Formula & Symmetry & Case & Theory & Remark & Result \\
\hline
BiOSbSr$_{4}$ & I4mm, #107 & p-type conduction & HSE06 + spin-orbit coupling & - & peak relaxation-time-normalized power factor at 300 K with S at least 100 μV K⁻¹ in absolute value 4.2 ×10¹⁰ W/(m K² s) \\
AgC$_{2}$LaO$_{6}$ & C2/c, #15 & p-type conduction & HSE06 + spin-orbit coupling & The holes are so heavy that they may hop rather than move in bands, which the calculation assumes & maximum PF/τ at 300 K 11 ×10¹⁰ W/(m K² s); maximum PF/τ at 600 K 7.9 ×10¹⁰ W/(m K² s); maximum PF/τ at 900 K 5.8 ×10¹⁰ W/(m K² s) \\
GaLi$_{5}$S$_{4}$ & P2$_{1}$/m, #11 & p-type conduction & r²SCAN + spin-orbit coupling & - & peak relaxation-time-normalized power factor at 600 K with S at least 100 μV K⁻¹ in absolute value 16 ×10¹⁰ W/(m K² s) \\
strontium metaniobate & C2/m, #12 & p-type conduction & HSE06 + spin-orbit coupling & - & maximum PF/τ at 300 K 24 ×10¹⁰ W/(m K² s); maximum PF/τ at 600 K 36 ×10¹⁰ W/(m K² s); maximum PF/τ at 900 K 39 ×10¹⁰ W/(m K² s) \\
HgMgSe$_{4}$Zn$_{2}$ & I$\bar{4}$2m, #121 & n-type carriers & HSE06 + spin-orbit coupling & - & maximum PF/τ at 300 K 1.5 ×10¹⁰ W/(m K² s); maximum PF/τ at 600 K 4.1 ×10¹⁰ W/(m K² s); maximum PF/τ at 900 K 7.3 ×10¹⁰ W/(m K² s) \\
PtSbSi & Pbca, #61 & p-type conduction & r²SCAN + spin-orbit coupling & The undoped crystal's own electrons and holes change the coefficient by 10 μV/K or more up to 10¹⁸ per cm³ at 300 K, up to 10¹⁹ at 600 K and up to 10²⁰ at 900 K, and the second set's often at heavier doping and lower temperature too. Those values hang on the gap, and on giving electrons and holes the same relaxation time. HSE06 gives these bands a gap of 0.40 eV & maximum PF/τ at 300 K 22 ×10¹⁰ W/(m K² s); maximum PF/τ at 600 K 52 ×10¹⁰ W/(m K² s); maximum PF/τ at 900 K 69 ×10¹⁰ W/(m K² s) \\
AgAl$_{2}$CuS$_{4}$ & I$\bar{4}$2m, #121 & n-type carriers & HSE06 + spin-orbit coupling & - & peak relaxation-time-normalized power factor at 900 K with S at least 100 μV K⁻¹ in absolute value 10 ×10¹⁰ W/(m K² s) \\
cubic BaZrO3 & Pm-3m & electrons & HSE06 + spin-orbit coupling & - & maximum PF/τ at 300 K 12 ×10¹⁰ W/(m K² s); maximum PF/τ at 600 K 39 ×10¹⁰ W/(m K² s); maximum PF/τ at 900 K 74 ×10¹⁰ W/(m K² s) \\
ordered ZnTe$_{0.25}$Se$_{0.75}$ & P$\bar{4}$3m, #215 & p-type conduction & HSE06 + spin-orbit coupling & - & maximum PF/τ at 300 K 6.3 ×10¹⁰ W/(m K² s); maximum PF/τ at 600 K 19 ×10¹⁰ W/(m K² s); maximum PF/τ at 900 K 41 ×10¹⁰ W/(m K² s) \\
Mo2Te3Se & P3m1 & holes & HSE06 + spin-orbit coupling & - & maximum PF/τ at 300 K 8.2 ×10¹⁰ W/(m K² s); maximum PF/τ at 600 K 16 ×10¹⁰ W/(m K² s); maximum PF/τ at 900 K 24 ×10¹⁰ W/(m K² s) \\
GeIrNb & Pnma, #62 & n-type carriers & r²SCAN + spin-orbit coupling & The undoped crystal's own electrons and holes change the coefficient by 10 μV/K or more up to 10²¹ per cm³ at 300 K, up to 10²¹ at 600 K and up to 10²¹ at 900 K, and the second set's often at heavier doping and lower temperature too. Those values, of which some even have their sign reversed, hang on the overlap, and on giving electrons and holes the same relaxation time & maximum PF/τ at 300 K 0.038 ×10¹⁰ W/(m K² s); maximum PF/τ at 600 K 0.48 ×10¹⁰ W/(m K² s); maximum PF/τ at 900 K 0.85 ×10¹⁰ W/(m K² s) \\
Ag2CdSiTe2Se2 & C2 & electrons & r²SCAN + spin-orbit coupling & The undoped crystal's own electrons and holes change the coefficient by 10 μV/K or more up to 10¹⁸ per cm³ at 900 K, and the second set's often at heavier doping and lower temperature too. Those values hang on the gap, and on giving electrons and holes the same relaxation time. r2SCAN usually makes a gap too narrow. HSE06 gives these bands a gap of 1.18 eV & peak relaxation-time-normalized power factor at 300 K with S at least 100 μV K⁻¹ in absolute value 1.3 ×10¹⁰ W/(m K² s); peak relaxation-time-normalized power factor at 600 K with S at least 100 μV K⁻¹ in absolute value 3.6 ×10¹⁰ W/(m K² s) \\